{"formula": "HfSi3C4", "sg": "R3m", "case": "on the lattice of TiSi3C4", "xc": "GFN1-xTB (tight binding)", "computed energy band gap [eV]": 1.38}
{"formula": "Ag5In4Sn", "sg": "Cm", "xc": "r2SCAN", "DOS within ~0.2 eV of EF [states/eV per atom]": 0.319}